Calculated properties

Formula & Space group & Case & Theory & Result \\
\hline
Sr2SbCl & R-3m & - & r²SCAN with independent particles and G0W0's gap & variation of the optical absorption onset with polarisation 0.56 eV; electronic contribution to the relative permittivity at the independent-particle level 5.51; maximum theoretical power conversion efficiency (PCE) of a solar absorber layer 30 nm thick 8.3 %; α(589 nm) 1.37 per μm \\
zinc tungsten oxide (Zn₂WO₄) & Imm2 & gap: G0W0, wavelength: 248, thickness: 500 & r²SCAN with independent particles and G0W0's gap & variation of the optical absorption onset with polarisation 0.18 eV; α(248 nm) 24.48 per μm; maximum theoretical power conversion efficiency (PCE) of a solar absorber layer 500 nm thick 17.9 %; electronic contribution to the relative permittivity at the independent-particle level 5.50 \\
Fe2O2(TeO3) & P21/c & gap: own, wavelength: 413, thickness: 200 & r²SCAN+U with independent particles and r²SCAN+U's gap & variation of the optical absorption onset with polarisation 0.04 eV; α(413 nm) 15.61 per μm; maximum theoretical power conversion efficiency (PCE) of a solar absorber layer 200 nm thick 9.8 %; electronic contribution to the relative permittivity at the independent-particle level 5.45 \\
Zn₂Sn₂As₃P & C2 & gap: HSE06, wavelength: 589, thickness: 500 & r²SCAN+rVV10 with independent particles and HSE06's gap & variation of the optical absorption onset with polarisation 0.07 eV; α(589 nm) 9.06 per μm; maximum theoretical power conversion efficiency (PCE) of a solar absorber layer 500 nm thick 28.3 %; electronic contribution to the relative permittivity at the independent-particle level 11.67 \\
Magnéli phase tetravanadium heptoxide & - & - & r²SCAN+U with independent particles and r²SCAN+U's gap & variation of the optical absorption onset with polarisation 0.17 eV; electronic contribution to the relative permittivity at the independent-particle level 11.36; α(589 nm) 13.77 per μm; maximum theoretical power conversion efficiency (PCE) of a solar absorber layer 30 nm thick 1.64 % \\
TiV2O4 & P-1 & - & r²SCAN+U with independent particles and r²SCAN+U's gap & variation of the optical absorption onset with polarisation 1.16 eV; electronic contribution to the relative permittivity at the independent-particle level 9.09; α(589 nm) 9.80 per μm; maximum theoretical power conversion efficiency (PCE) of a solar absorber layer 50 nm thick 12.6 % \\
AgSbSiO₅ & Pnna & gap: G0W0, wavelength: 589, thickness: 500 & r²SCAN with independent particles and G0W0's gap & variation of the optical absorption onset with polarisation 0.25 eV; α(589 nm) 0.00 per μm; maximum theoretical power conversion efficiency (PCE) of a solar absorber layer 500 nm thick 0.0 %; electronic contribution to the relative permittivity at the independent-particle level 2.92; Vd 63.1 \\
Na₅AsSe₄Br₂ & Amm2 & - & r²SCAN with independent particles and HSE06's gap & variation of the optical absorption onset with polarisation 0.34 eV; electronic contribution to the relative permittivity at the independent-particle level 3.94; maximum theoretical power conversion efficiency (PCE) of a solar absorber layer 500 nm thick 8.4 %; α(589 nm) 0.00 per μm \\